First-principles data

formula & space group & theory & calculated electronic band gap [eV] \\
\hline
monoclinic Li₂PbGeSe₃S & Cm & HSE06 & 2.5 \\